First-principles data

[PET-OMat-S (machine-learned potential)] Li6CoPb2 (space group P-62m) (remark: without LO-TO splitting): highest Γ-point phonon frequency = 340 cm⁻¹